Simulation summary

Al-site Ir in alpha-aluminum oxide (R-3c) (charge +1, spin 1/2, about C3 symmetry, nucleus: Al with 6 O at 1.81 to 2.07 Å, 2.72 Å from the atom with the most spin) was studied in HSE06 (remark: the isotropic part lacks core polarization), where its principal ²⁷Al hyperfine value (smallest in size) equals 3.76 MHz, its principal ²⁷Al hyperfine value (middle in size) equals 3.76 MHz and its principal ²⁷Al hyperfine value (largest in size) equals 7.13 MHz.
Within HSE06, Al-site Ir in AlN (aluminum nitride) (charge +1, spin 1/2, about C1 symmetry, nucleus: Al with 4 N at 1.88 to 1.89 Å, 3.23 Å from the atom with the most spin) (remark: the isotropic part lacks core polarization) is found to have a principal ²⁷Al hyperfine value (smallest in size) of 19.8 MHz, a principal ²⁷Al hyperfine value (middle in size) of 20.1 MHz and a principal ²⁷Al hyperfine value (largest in size) of 26.2 MHz.